- C_ad on TaSi2(10-12) (Si termination), lowest-energy site at a coverage of 1.0 C/nm²: rev-vdW-DF2 (remark: this method missed its lab check on pure metals) ΔE_ads(C) vs. CH4(g) − 2 H2(g) (< 0 exothermic) 1.87 eV
- clean GaN (10-10) facet, reaction GaH(g) → GaH* (adsorption of a growth species), 1.32 nm² surface cell: RPBE//r²SCAN+rVV10 (remark: not checked against measurements) adsorption energy E(surface + adsorbate) − E(surface) − E(free adsorbate) -1.85 eV
- AlMe3 adsorbed on bare amorphous Al2O3, coverage 0.90 per nm², intact: HSE06-D3//r²SCAN+rVV10 (remark: not checked against measurements; one small patch, and a learned potential made the glass; at best metastable, as a reacted form is lower in r2SCAN+rVV10) adsorption energy relative to half a TMA dimer in the gas phase -2.16 eV
- O/Ta(110), lowest-energy site at a coverage of 1.6 O/nm²: BEEF-vdW on rescaled rev-vdW-DF2 geometries (remark: the same calculation in rev-vdW-DF2 missed its lab check on pure metals) reaction energy for H2O(g) → O(ads) + H2(g) (negative if exothermic) -2.63 eV
- atomic P on the Si-terminated C54-TiSi2(111) surface, axes a < b < c, 1.5 P atoms/nm², most stable site: rev-vdW-DF2 (remark: this method missed its lab check on pure metals; the clean surface is partly reconstructed) adsorption energy of P relative to gas-phase PH3 − 3/2 H2 (negative = exothermic) -0.90 eV
- AlMe2Cl adsorbed on α-cristobalite SiO2(101) with 4.9 Si-H per nm², coverage 0.61 per nm², intact: r²SCAN+rVV10 (remark: not checked against measurements) adsorption energy with respect to 1/2 (AlMe2Cl)2(g) 0.03 eV
- one HF molecule on free-standing graphene with a ten-atom hole (two fused rings) whose 8 rim atoms each carry one H: r²SCAN+rVV10 (remark: r2SCAN+rVV10 missed its lab check on the few such cases measured) E(physisorbed system) − E(clean surface) − E(free adsorbate) -0.274 eV, diffusion barrier through the sheet, starting from the physisorption site 0.247 eV
- clean Ge(001)-2×1, reaction Sb2(g) → Sb2* (adsorption of a growth species), 2.56 nm² cell: HSE06-D3(BJ)//r²SCAN+rVV10 (remark: not checked against measurements) adsorption energy E(surface + adsorbate) − E(surface) − E(free adsorbate) -3.86 eV
- AlMe2Cl adsorbed on a free monolayer of MoS2, with one top S in 16 missing, coverage 0.72 per nm², intact: RPBE-D3//r²SCAN+rVV10 (remark: not checked against measurements) adsorption energy with respect to 1/2 (AlMe2Cl)2(g) -0.18 eV
- hydrogen-covered GaP(001)-(2×2) surface, reaction As4(g) → As4* (adsorption of a growth species), one H on each dimer, 1.18 nm² cell: HSE06-D3(BJ)//r²SCAN+rVV10 (remark: not checked against measurements) adsorption energy (negative if bound) -0.90 eV
- atomic Cl adsorbate on the RhAl (110) facet terminated by both Al and Rh, lowest-energy site at a coverage of 1.3 Cl/nm²: BEEF-vdW on rescaled rev-vdW-DF2 geometries (remark: the same calculation in rev-vdW-DF2 missed its lab check on pure metals) adsorption energy (Cl taken from gaseous HCl minus ½ H2, negative if exothermic) -1.08 eV
- AlMe2Cl adsorbed on hydroxylated wurtzite ZnO(10-10), with 3.0 terminal OH, 3.0 bridging OH and 3.0 H2O per nm², coverage 0.75 per nm², intact: rev-vdW-DF2//r²SCAN+rVV10 (remark: not checked against measurements; a bond of the surface opens) adsorption energy with respect to 1/2 (AlMe2Cl)2(g) -1.12 eV